InGaZnO₄ with an amorphous structure, Zn atom (bonded to 4 O; 2.58 Å from the defect) at an O vacancy holding two H (charge +2; as one H on metal and a hydroxyl; the missing O was bonded to 1 Ga and 3 Zn; nearest metals Zn at 1.8 Å, Zn at 1.9 Å, Zn at 2.7 Å, Ga at 3.1 Å and In at 3.4 Å) by HSE06 on r²SCAN geometries (remark: such values missed their lab check; a learned potential made the glass) → quadrupole coupling C_Q of ⁶⁷Zn 36.9 MHz
a-In–Ga–Zn–O with cation ratio In:Ga:Zn = 1:2:1, Zn atom (bonded to 4 O at 1.91 to 1.99 Å), non-defective cell, melt-quench realization 4 by r²SCAN with semicore states (remark: such values missed their lab check; a learned potential made the glass) → quadrupole coupling C_Q of ⁶⁷Zn 17.4 MHz
amorphous Ga-Zn-O with Ga:Zn = 1:5, Zn atom (bonded to 4 O at 1.94 to 2.00 Å), non-defective cell, melt-quench realization 1 by HSE06 on r²SCAN geometries (remark: such values missed their lab check; a learned potential made the glass) → quadrupole coupling C_Q of ⁶⁷Zn -11.1 MHz
a-In–Ga–Zn–O with cation ratio In:Ga:Zn = 1:1:4, Zn atom (with a share of the trapped electrons; neighbours O at 1.99, 1.99 and 2.17 Å; nearest metal Ga at 2.51 Å; 1.54 Å from the defect) at an O vacancy (charge 0; the missing O was bonded to 1 Ga and 2 Zn; nearest metals Zn at 1.5 Å, Ga at 1.6 Å, Zn at 1.8 Å, Zn at 3.4 Å and In at 3.6 Å) by HSE06 on r²SCAN geometries (remark: such values missed their lab check; a learned potential made the glass; the sign means little, as η is near 1) → quadrupole coupling C_Q of ⁶⁷Zn 18.6 MHz, field-gradient asymmetry η 0.97